First-principles data

[DFT (LDA)] Co6Sn5Al in Cmmm, No. 65, no spin: density of states within about 0.4 eV of the Fermi level = 0.951 states/eV per atom
[DFT-PBEsol] Pb2P3O10 in Cm, No. 8: density of states within about 0.4 eV of the Fermi level = 0.307 states/eV per atom
[DFT-PBEsol] ordered In0.5Ga0.5Se in R-3m, No. 166: density of states within about 0.4 eV of the Fermi level = 0.364 states/eV per atom, energy relative to the P4/mmm order = -12.51 meV/atom
[SCAN+rVV10] In2Al5As6Bi in R3m, No. 160: density of states within about 0.4 eV of the Fermi level = 0.110 states/eV per atom
[hybrid DFT (HSE06)] PbGe14Si in P3m1, at 2 GPa: density of states within about 0.4 eV of the Fermi level = 0.079 states/eV per atom
[hybrid DFT (HSE06)] U4B3C5 in Pmm2, No. 25, +1.2% uniaxial strain along [100]: density of states within about 0.4 eV of the Fermi level = 0.665 states/eV per atom
[BEEF-vdW] MgTi2O4 in Fd-3m, +1.2% uniaxial strain along [111]: density of states within about 0.4 eV of the Fermi level = 0.631 states/eV per atom
[DFT-PBEsol] ordered Sn0.5Ge0.5Pb2 in P-3m1, No. 164: density of states within about 0.4 eV of the Fermi level = 0.296 states/eV per atom
[EV93] Fe5Ge2 in Ibam, No. 72, +2% biaxial strain in the (001) plane: density of states within about 0.4 eV of the Fermi level = 0.737 states/eV per atom, spin polarisation near the Fermi level = -32.47 %, largest spin moment on one atom = 2.445 μB
[PBEsol+SOC] AmAs in R-3m, No. 166 (remark: not the ground state): density of states within about 0.4 eV of the Fermi level = 1.912 states/eV per atom, largest spin moment on one atom = 5.758 μB, largest orbital moment on one atom, in size = 1.150 μB
[DFT-PBEsol] PdPtBi2O8 in P2/m: density of states within about 0.4 eV of the Fermi level = 0.396 states/eV per atom
[rev-vdW-DF2] NbS2 in P6_3/mmc, No. 194: density of states within about 0.4 eV of the Fermi level = 0.587 states/eV per atom
[hybrid DFT (HSE06)] Co4Pd5PtNi2 in P1, No. 1, P1 order with 35% unlike pairs (remark: doubtful: the cells may be in different spin or electronic states, so their differences needn't come from the stated change): density of states within about 0.4 eV of the Fermi level = 0.315 states/eV per atom, spin polarisation near the Fermi level = -24.99 %, largest spin moment on one atom = 2.362 μB
[DFT (r2SCAN)] Ni4Co4Si3Ge in Pm, on the lattice of Pt4Co4Si3Ge: density of states within about 0.4 eV of the Fermi level = 0.586 states/eV per atom, spin polarisation near the Fermi level = -30.52 %, largest spin moment on one atom = 1.574 μB
[HSE06+D3(BJ)] HfSn3TeS7 in Pm: density of states within about 0.4 eV of the Fermi level = 0.082 states/eV per atom
[DFT-PBEsol] Fe2Ni9Si in P4/mmm: density of states within about 0.4 eV of the Fermi level = 0.834 states/eV per atom, spin polarisation near the Fermi level = -40.77 %, shear modulus (Hill average) = 105.7 GPa, Young's modulus (Hill average) = 274.5 GPa, elastic constant C11 = 318.1 GPa, elastic constant C12 = 184.1 GPa
[LAK] CaCu3O4 in Pm-3n: density of states within about 0.4 eV of the Fermi level = 0.395 states/eV per atom
[DFT-PBEsol] MnFeCoNi in Pmmm, No. 47: density of states within about 0.4 eV of the Fermi level = 1.334 states/eV per atom, largest spin moment on one atom = 2.326 μB
[DFT (LDA)] Au2CuAlTe4 in Aem2, at 0.5 GPa: density of states within about 0.4 eV of the Fermi level = 0.523 states/eV per atom
[HSE06+D3(BJ)] Nb2SSeTe2 in P3m1, P3m1 order with 8% unlike pairs: density of states within about 0.4 eV of the Fermi level = 0.564 states/eV per atom
[r2SCAN+rVV10] HfNbS4 in P-3m1, No. 164, +1.6% uniaxial strain along [1-100]: density of states within about 0.4 eV of the Fermi level = 0.349 states/eV per atom, energy relative to the unstrained cell = 2.361 meV/atom, uniaxial stress, positive in tension = 2.288 GPa
[HSE03] Ni3Ag6Sn2Bi in P3m1, No. 156: density of states within about 0.4 eV of the Fermi level = 0.305 states/eV per atom
[hybrid DFT (HSE06)] Nb3TiSi2Sn2 in P-6m2, No. 187: density of states within about 0.4 eV of the Fermi level = 0.421 states/eV per atom
[DFT-PBEsol] BaMn2Ge2 in I4/mmm, no spin: density of states within about 0.4 eV of the Fermi level = 1.548 states/eV per atom, energy relative to the ferromagnetic start = 400.4 meV per Mn atom
[DFT (r2SCAN)] TaNbMo12 in R-3: density of states within about 0.4 eV of the Fermi level = 0.519 states/eV per atom
[DFT-PBEsol] CoPtAl2 in P21: density of states within about 0.4 eV of the Fermi level = 0.630 states/eV per atom, spin polarisation near the Fermi level = -24.96 %, largest spin moment on one atom = 0.590 μB
[DFT (LDA)] Ti2AsPSe8 in C2/m, -3.6% biaxial strain in the (001) plane: density of states within about 0.4 eV of the Fermi level = 0.372 states/eV per atom
[DFT (r2SCAN)] La2Ir4Si4ON in P4/mmm, No. 123: density of states within about 0.4 eV of the Fermi level = 0.322 states/eV per atom
[DFT (r2SCAN)] Ag3AlF8 in C222, No. 21, +2% uniaxial strain along [100], other dimensions held: density of states within about 0.4 eV of the Fermi level = 0.501 states/eV per atom, energy relative to the unstrained cell = 0.374 meV/atom, uniaxial stress, positive in tension = 0.964 GPa
[SCAN] HfTi2N3 in C2/m, No. 12, -1% biaxial strain in the (010) plane: density of states within about 0.4 eV of the Fermi level = 0.378 states/eV per atom
[MS-B86bl] Gd2Mn2O7 in C2/m, No. 12: density of states within about 0.4 eV of the Fermi level = 0.204 states/eV per atom, spin polarisation near the Fermi level = 99.63 %, largest spin moment on one atom = 6.846 μB
[DFT (r2SCAN)] ordered Ni3In0.5Al0.25Ga0.25 in I4/mmm, No. 139: density of states within about 0.4 eV of the Fermi level = 0.701 states/eV per atom, spin polarisation near the Fermi level = -48.71 %, largest spin moment on one atom = 0.436 μB